Computed values

Q: What does transition-state theory on r2SCAN+rVV10 give for the reaction Hhfac → hfac* + H* (by O-H scission, opening one of the surface's Si-O bonds; Hhfac = hexafluoroacetylacetone (enol)) on amorphous SiO2 with 4.1 OH/nm² (1.45 nm² periodic slab, gas held at 10 Pa) (remark: this method missed its lab check on sticking probabilities; one patch of a glass that a learned potential made; the slab has a lower form; with estimated vibrations)?
A: The log10 of the prefactor of the reaction from the adsorbed state in s⁻¹ (250 °C) is 10.7 and the log10 of the rate constant of the reaction from the adsorbed state in s⁻¹ (250 °C) is 1.7.

Task: estimate the transition-state theory on r2SCAN+rVV10 result for the reaction RuCp2 → Ru(C5H5)* + C5H5* (RuCp2 = bis(cyclopentadienyl)ruthenium) on amorphous Al2O3 with 7.2 OH/nm² (1.11 nm² periodic slab, gas held at 10 Pa) (remark: this method missed its lab check on sticking probabilities; a higher saddle may lie on the way; one patch of a glass that a learned potential made; the saddle covers only part of the step; the saddle may be that of another motion; the slab has a lower form; with estimated vibrations).
Answer: log10 of the prefactor of the reaction from the adsorbed state in s⁻¹ (250 °C) 11.8 and log10 of the rate constant of the reaction from the adsorbed state in s⁻¹ (250 °C) -20.1

Q: What does transition-state theory on r2SCAN+rVV10 give for the reaction Ti(NMe2)4 → Ti(NMe2)3* + NMe2* (Ti(NMe2)4 = tetrakis(dimethylamido)titanium) at a full inhibitor layer of acetylacetone (enol) (bound by Hacac → C5H7O2* + ½ H2; 2.5 per nm²), less one molecule per cell, on bare Ru(0001) (1.57 nm² cell, gas at 10 Pa) (remark: not checked against measurements; from a constrained structure, not a true saddle; the inhibitors move aside, over an unknown barrier; with estimated vibrations)?
A: The log10 of the prefactor of the reaction from the adsorbed state in s⁻¹ (250 °C) is 8.1 and the log10 of the rate constant of the reaction from the adsorbed state in s⁻¹ (250 °C) is -12.3.

Task: estimate the transition-state theory on r2SCAN+rVV10 result for the reaction MoO2Cl2 → MoO2Cl* + Cl* at a full inhibitor layer of butanal (bound by butanal → C4H7O* + ½ H2; 4.0 per nm²) on bare W(110) slab (1.48 nm² periodic slab, gas held at 10 Pa) (remark: not checked against measurements; with estimated vibrations).
Answer: log10 of the prefactor of the reaction from the adsorbed state in s⁻¹ (400 °C) 13.2 and log10 of the rate constant of the reaction from the adsorbed state in s⁻¹ (400 °C) 5.6

Q: What does transition-state theory on r2SCAN+rVV10 give for the reaction [C11H19O2]* + HfCl4 → Cl* + [C11H19O2]HfCl3 at a full inhibitor layer of 2,2,6,6-tetramethyl-3,5-heptanedione (enol) (bound by Hthd + NH2* → C11H19O2* + NH3; 1.7 per nm²), less one molecule per cell, on a-Si3N4 with an areal density of 4.3 per nm² for NH2 and 4.3 per nm² for NH (1.16 nm² periodic slab, gas held at 10 Pa) (remark: not checked against measurements; its edge-sharing tetrahedra may be unusually reactive; one patch of a glass that a learned potential made; the reference layer relaxed to a lower form; the slab has a lower form; with estimated vibrations)?
A: The log10 of the prefactor of the reaction from the adsorbed state in s⁻¹ (250 °C) is 13.1 and the log10 of the rate constant of the reaction from the adsorbed state in s⁻¹ (250 °C) is -11.5.